With PBEsol, with HSE06's band energies, we obtain for AlGaCdS₄ (I4̄) a share of electron resistivity from LA and TA phonon scattering (nearest 5%) of 5 %, a momentum relaxation time τm of electrons of 33 fs, an electron mobility along the highest-mobility axis (full matrix elements) of 230 cm2/V·s, an absolute value of the Seebeck coefficient S at n = 10¹⁸ cm⁻³ (n-type, same model) of 280 uV/K, a HSE06 electron DOS effective mass of 0.25 m₀ and a μe ⊥ c (tetragonal, trigonal or hexagonal) of 230 cm2/V·s.
With linear response in r²SCAN, we obtain for BeRhCa (P4/nmm) an EPC constant λ of 0.20.
With r2SCAN, we obtain for Au₃Ac (P6₃/mmc) a cell volume per atom of 24.3 Å³/atom.
Calculations on LaN (R3m) with r2SCAN yield a magnetic moment of 0.00 μ_B/atom.
Calculations on the (10-12) surface of Sc10Ge3Sb3 (P-62m) with r2SCAN yield a surface formation energy of 1.13 J/m².
Calculations on Heusler AlHfCu₂ with the Boltzmann equation for a metal (on r²SCAN's electron-phonon coupling, with PBEsol's spin-orbit correction) yield an electronic mean free path ℓ at room temperature from r²SCAN, with any spin–orbit coupling correction included of 9.1 nm, a phonon-limited electrical resistivity at room temperature (r2SCAN, including any spin-orbit correction) of 13.12 uOhm cm, a r2SCAN square-wire resistivity ρ (w = 8 nm, T = 300 K, any SOC correction included) of 22.7 uOhm cm, a τ_Drude(300 K) of 11.05 fs, a resistivity anisotropy ρ_max/ρ_min (r2SCAN, with any spin-orbit correction) of 1.00 and a r2SCAN electron-phonon resistivity at room temperature in the lowest-resistivity direction, including any SOC correction of 13.12 uOhm cm.
With r²SCAN+rVV10, we obtain for NiMo₁₂Si₃ (Pmmm) an enthalpy of formation of -0.25 eV atom⁻¹.
With r²SCAN0, we obtain for DyTiSbO6 (P312) (remark: 4f levels left out) a computed direct band gap of 6.07 eV and a computed energy gap including spin-orbit interaction of 5.90 eV.
Calculations on BeMgSi₂P₄ (I4̄) with phonons at Γ and the response to a field (r²SCAN+rVV10) yield a static permittivity entered in the AMSET transport calculation of 10.2 and an effective polar phonon energy of 61 meV.
Calculations on Mn2Sn3O8 (C2/m) with PBEsol+DMFT at 600 K with no U on the anions yield a photon energy at which an insulator's DMFT absorption coefficient reaches 5 μm⁻¹ of 3.0 eV, an absorption coefficient at a wavelength of 633 nm from dynamical mean-field theory of 1.2 per μm, a DMFT reflectance at 633 nm of 13 %, a paramagnetic-phase gap from DMFT optics of 1.1 eV and an α_sol (200 nm insulator film, DMFT) of 21 %.
With r²SCAN+rVV10, we obtain for PoO2 (Fm-3m) a ρ of 9.95 g/cc, a decomposition energy ΔEd (compound minus competing phases) of 55 meV/atom and a cohesive energy of 3.82 eV atom⁻¹. When PoO2 (Fm-3m) is measured, the density is 8.9 g/cm³.
Calculations on Ga₄Co₃Li (Pmmm) with r2SCAN yield a maximum magnetic moment on an individual atom of 1.00 μ_B, a magnetization of 0.00 T, a magnitude of the spin polarization at the Fermi level of 0.00 % and a min(E_non-FM) − EFM of -5 meV per magnetic atom.